Calculated properties

Sc₃HfCu₂ in P4/mmm | PET-OMat-S (machine-learned potential) | G_VRH: 38.10 GPa | Hill-averaged Young's modulus: 99.00 GPa | stiffness matrix element C11: 123.4 GPa | stiffness matrix element C12: 59.45 GPa | stiffness matrix element C13: 65.86 GPa | stiffness matrix element C33: 111.0 GPa
Ba₃InSe₄Br in Fmmm | r²SCAN | computed widest band gap in the vicinity of the Fermi level: 2.714 eV | computed HOMO-LUMO gap: 2.714 eV
Mg₁₂In₃Bi in P4/mmm | r²SCAN | cell length a: 4.478 Å | unit cell dimension c: 18.07 Å
Fe₄CoAl₂ in R3̄m, neutral aluminum on the iron site (Al_Fe) (next to 4 Al, 3 Co and 7 Fe), 28-atom supercell, elemental reference states | GGA-PBEsol | defect formation energy: 0.0 eV
NbPtS₄ in P3̄m1 | r2SCAN+D3(BJ) | density of states within about 0.4 eV of the Fermi energy: 0.304 states/eV per atom
MoMnFeAl in F-43m, (110) surface, 4.1 Å film | MACE-MPA-0 (machine-learned potential) | surface formation energy: 2.1 J/m²
ordered MgSe₀.₅Te₀.₅ in R3m, neutral missing tellurium atom (v_Te), 52-atom supercell | MGGAC | computed widest band gap in the vicinity of the Fermi level: 2.617 eV | computed HOMO-LUMO gap: 2.617 eV
Cs₃Ag₂Cl₃Br₂ in Fmmm, selenium replacing chlorine (Se_Cl) (next to 6 Cs), 1 out of 9 | r²SCAN | energy of substitution: 3.1 eV